First-principles data

With DFT-PBEsol, we obtain for the (11-20) face of molybdenum ruthenium nitride (MoRuN2) (No. 194) (5.7 Å thick layer) a mean nearest-neighbor separation of 2.020 Å, a geometric slab thickness excluding atomic radii of 4.243 Å and a shortest interatomic distance of 1.991 Å.
Calculations on the (11-20) surface of CuPt-ordered InGaSb2 (R3m) (4.5 Å film) with r2SCAN+D4 yield a theoretical E_g^dir of 1.570 eV. In the lab, bulk Ga0.5In0.5Sb (alloy, F-43m) shows a band gap of 0.43 eV.
With r2SCAN+D3(BJ), we obtain for a neutral V(Se) center (site 2 of 2) in γ-InSe (28 atoms/cell) an average outward breathing displacement of the defect's nearest neighbours of -0.316 Å and a largest atomic shift in the host crystal of 0.362 Å.
Calculations on manganese cobalt nickel phosphide (Mn2CoNiP2) (No. 11) with PET-OMat-S (machine-learned potential) yield a volume per atom of 11.3 Å^3/atom.
Calculations on the (11-20) surface of GaAl2P2As (P3m1) (5.9 Å film) with MACE-MPA-0 (machine-learned potential) yield a surface energy γ of 0.72 J m⁻².
Calculations on a neutral Al(Sb) center in AlAs3In3Sb (No. 160) (32-atom cell, chemical potentials of the pure elements) with DFT-PBEsol (remark: doubtful) yield a formation energy E_f of 1.21 eV.
Calculations on AlBiLaO6Sc (No. 146) with WC (remark: doubtful: it includes the strain energy of another functional's geometry) yield a ScBi2AlO6–ScLa2AlO6 mixing energy (R3 endmembers as reference) of 8.684 meV/atom.
With PET-OMat-S (machine-learned potential), we obtain for the (100) face of titanium nickel silicide (TiNiSi2) (No. 59) (5.8 Å thick layer) a surface energy γ of 1.32 J m⁻².